Within r2SCAN+rVV10, a neutral Si atom on Ga's site in clean GaAs(001)-c(4×4)β, strained by −3.0% in its plane (1.20 nm² cell) is found to have a mean length of the Si atom's bonds to the host (in the third atomic layer) of 2.36 Å, a mean length of the Si atom's bonds to the host (in the fifth atomic layer) of 2.36 Å, a mean length of the Si atom's bonds to the host (in the seventh atomic layer) of 2.36 Å and a mean length of the Si atom's bonds to the host (in the ninth atomic layer) of 2.37 Å.